Simulation summary

When BeCu2GeTe3Se in P1 is calculated with PET-OMat-S (machine-learned potential), the V/N is 24.7 Å3/atom.